Simulation summary

- NiW, (110)-cut slab, approximately 9 Å thick, with Ru on the outermost W sites: r2SCAN meta-GGA vacuum work function 4.67 eV
- Hf₂ZrSnO₈ (Pmmm, No. 47), point defect Y_Hf (site 1 of 2), 1/4 substitution: PET-OMat-S (machine-learned potential) substitutional energy 2.76 eV
- InGaAlAs₃ (Cm, No. 8), point defect In_Al[0] (site 2 of 2), supercell size: 36 atoms, reference: pure elements: BLYP (remark: doubtful: it includes the strain energy of another functional's geometry) energy of formation 1.65 eV
- B₂SbP (P-4m2, No. 115): HSE06@PBE theoretical E_gap 1.17 eV
- Hf₂GeSiO₈ (I-4, No. 82): DFT (PBEsol) V/N 10.0 A^3/atom
- In₂GaP₂As (Imm2, No. 44), (100)-oriented surface, 4.2 Å thick layer: MACE-MPA-0+D3(BJ) (machine-learned potential) surface energy 0.69 J/m2
- MgSnGeO₅ (Amm2, No. 38), point defect N_O (site 6 of 6), 1/30 substitution: DFT (PBE) total magnetization of the cell 1 μB, maximum site-projected spin moment 0.642 μB
- molybdenum mononitride (P6₃/mmc, No. 194), point defect W_Mo (site 1 of 2), dopant: W, 6.25%: r2SCAN meta-GGA lattice parameter along the a axis 2.846 Å, c lattice constant 11.40 Å, mean distance between the dopant and its 6 nearest neighbours 2.119 Å, ΔV/V (per-atom volumes) 0.127 %